## aluminum silicon hafnium oxynitride glass (Al0.49Si0.28Hf0.23O0.823N0.621)
r²SCAN+rVV10 results
remark: a learned potential made the glass; this method failed its lab check; its conductivities tend to be low
Allen-Feldman thermal conductivity at 300 K: 0.964 W/(m K)
thermal diffusivity at 300 K: 0.415 mm²/s

## Ta0.4Al0.31Hf0.29Ox glass
r²SCAN+rVV10 results
remark: a learned potential made the glass; this method failed its lab check; its conductivities tend to be low
Allen-Feldman thermal conductivity at 300 K: 0.743 W/(m K)
thermal diffusivity at 300 K: 0.315 mm²/s

## amorphous Si69Y31 oxynitride with 50% N
r²SCAN+rVV10 results
remark: a learned potential made the glass; this method failed its lab check; its conductivities tend to be low
Allen-Feldman thermal conductivity at 300 K: 0.854 W/(m K)
thermal diffusivity at 300 K: 0.412 mm²/s

## Si0.65La0.35Ox glass
r²SCAN+rVV10 results
remark: a learned potential made the glass; this method failed its lab check; its conductivities tend to be low
Allen-Feldman thermal conductivity at 300 K: 0.634 W/(m K)
thermal diffusivity at 300 K: 0.325 mm²/s

## amorphous Si78Zr22 oxynitride with 21% N
r²SCAN+rVV10 results
remark: a learned potential made the glass; this method failed its lab check; its conductivities tend to be low
Allen-Feldman thermal conductivity at 300 K: 0.850 W/(m K)
thermal diffusivity at 300 K: 0.432 mm²/s

## amorphous Sb38S24Te24Se14
r²SCAN+rVV10 results
remark: a learned potential made the glass; this method failed its lab check; its conductivities tend to be low
Allen-Feldman thermal conductivity at 300 K: 0.173 W/(m K)
thermal diffusivity at 300 K: 0.136 mm²/s

## Ga–Ge–Si–Te glass (14 at.% Ga, 27 at.% Ge, 13 at.% Si and 46 at.% Te)
r²SCAN+rVV10 results
remark: a learned potential made the glass; this method failed its lab check; its conductivities tend to be low
Allen-Feldman thermal conductivity at 300 K: 0.157 W/(m K)
thermal diffusivity at 300 K: 0.121 mm²/s

## Ga0.6Sn0.4Ox glass
r²SCAN+rVV10 results
remark: a learned potential made the glass; this method failed its lab check; its conductivities tend to be low
Allen-Feldman thermal conductivity at 300 K: 0.851 W/(m K)
thermal diffusivity at 300 K: 0.334 mm²/s

## In0.72Zn0.17Al0.11Ox glass
r²SCAN+rVV10 results
remark: a learned potential made the glass; this method failed its lab check; its conductivities tend to be low
Allen-Feldman thermal conductivity at 300 K: 0.777 W/(m K)
thermal diffusivity at 300 K: 0.310 mm²/s

## amorphous Al39Hf25Sr21Y15 oxide
r²SCAN+rVV10 results
remark: a learned potential made the glass; this method failed its lab check; its conductivities tend to be low
Allen-Feldman thermal conductivity at 300 K: 0.766 W/(m K)
thermal diffusivity at 300 K: 0.335 mm²/s

## Ge–Sb–Te glass (34 at.% Ge, 15 at.% Sb and 51 at.% Te)
r²SCAN+rVV10 results
remark: a learned potential made the glass; this method failed its lab check; its conductivities tend to be low
Allen-Feldman thermal conductivity at 300 K: 0.164 W/(m K)
thermal diffusivity at 300 K: 0.129 mm²/s

## indium tin oxide glass (In0.68Sn0.32O1.66)
r²SCAN+rVV10 results
remark: a learned potential made the glass; this method failed its lab check; its conductivities tend to be low
Allen-Feldman thermal conductivity at 300 K: 0.781 W/(m K)
thermal diffusivity at 300 K: 0.318 mm²/s

## SiH glass (atomic ratio Si:H = 68:32, 1.885 g/cc)
r²SCAN+rVV10 results
remark: a learned potential made the glass; the alloy has partly unmixed; this method failed its lab check; its conductivities tend to be low
Allen-Feldman thermal conductivity at 300 K: 0.474 W/(m K)
thermal diffusivity at 300 K: 0.294 mm²/s

## In0.47Sn0.31Si0.22Ox glass
r²SCAN+rVV10 results
remark: a learned potential made the glass; this method failed its lab check; its conductivities tend to be low
Allen-Feldman thermal conductivity at 300 K: 0.675 W/(m K)
thermal diffusivity at 300 K: 0.291 mm²/s

## Sb–Se glass (38 at.% Sb and 62 at.% Se)
r²SCAN+rVV10 results
remark: a learned potential made the glass; this method failed its lab check; its conductivities tend to be low
Allen-Feldman thermal conductivity at 300 K: 0.181 W/(m K)
thermal diffusivity at 300 K: 0.136 mm²/s

## amorphous Sn80Ge14Zn6 oxide
r²SCAN+rVV10 results
remark: a learned potential made the glass; this method failed its lab check; its conductivities tend to be low
Allen-Feldman thermal conductivity at 300 K: 0.769 W/(m K)
thermal diffusivity at 300 K: 0.320 mm²/s